Computed values

Formula	System	Method	Remark	Bader charge on Ru in the ground state [e]	Ru Bader charge (core-hole state, incl. hole charge) [e]
O-precovered Ru(0001) (0.25 ML, hcp sites, 2×2)	surface Ru atom (bonded to O and 9 Ru, and to C of the adsorbate; 1.1 Å below the adsorbate-free surface's top heavy atom) beside the adsorbed product of the step Pt(MeCp)Me3 → C9H15Pt* + H* (Pt(MeCp)Me3 dissociates at a C-H bond of the ring's methyl), adsorbed at a surface density of 0.99 × 10¹⁴ per cm²	r2SCAN on r2SCAN+rVV10 geometries	the product may have lower forms	0.28	-0.04
clean (110) surface of RuAl	surface Ru atom (bonded to H, 6 Al and 4 Ru, and to Si of the adsorbate; 0.1 Å above the adsorbate-free surface's top heavy atom; one of 2 alike) beside reacted SiH3 (split into SiH (on Ru) and 2 × H (on Ru)), adsorbed at a surface density of 1.00 × 10¹⁴ per cm²	r2SCAN on r2SCAN+rVV10 geometries	other products may be lower	-1.85	-1.70